First-principles data

1. L12 Fe3Pt in Pm-3m, antimony substituting for iron, substituted fraction x = 1/24: vdW-DF2 (remark: doubtful: the cells may differ in a second way, such as a distortion that only some of them made, so their differences needn't come from the stated change) electronic density of states near the Fermi level (within about 0.4 eV) 1.182 states/eV per atom, degree of spin polarisation around EF -34.56 %, total spin magnetic moment of the cell 61.2 μB, largest local magnetic moment (spin contribution) 2.693 μB
2. Ti5In in Cmmm, (100) surface, 8.2 Å film: r²SCAN work function φ 4.06 eV
3. HfZrSSe3 in Cm, free-standing 2D crystal, layer number N = 1: PET-OMat-S+D3(BJ) (machine-learned potential) E_form -1.32 eV/atom
4. chalcopyrite copper indium selenide in I-42d, sodium substituting for indium, substituted fraction x = 1/8: r²SCAN lattice parameter along the a axis 5.793 Å, c-axis length 11.74 Å, doped-site bond distance d_avg, averaged over the 4 nearest neighbours 2.729 Å, relative change in mean atomic volume 0.172 %
5. titanium(IV) sulfide (TiS2), free-standing 2D crystal: PBEsol ionisation energy 5.81 eV
6. (010) RbKN4 surface in C2/m, 8.9 Å thick film: HSE06 (remark: doubtful: it includes the strain energy of another functional's geometry) surface energy σ 0.23 J/m²
7. (100) Mg2CdZn2Te5 surface in I-4m2, 6.7 Å thick film: TM electron affinity (EA) 3.59 eV
8. (001) PdHg surface in P213, 5.2 Å thick film: PBEsol (remark: doubtful) electronic density of states near the Fermi level (within about 0.2 eV) 0.444 states/eV per atom